DFT results

According to BLYP, monoclinic HfO₂ [P2₁/c] has an energy difference ΔE with respect to the fluorite structure of -106.3 meV atom⁻¹. According to SevenNet-0 (machine-learned potential), PtPdSi₂ (platinum palladium silicide) [Pmc2₁] (+1.2% (010) biaxial strain) has an atomic volume of 15.4 Å³ per atom. At the PBE level, the Zn-Al compound ZnAl [R-3m] shows a calculated band gap Eg of 0.00 eV. In experiments on unstrained BN (h-BN, P63/mmc), the band gap is 6.1 eV. At the vdW-DF-cx level, BN [P63/mmc] (+1% biaxial strain in the (0001) plane) shows a calculated band gap Eg of 3.33 eV.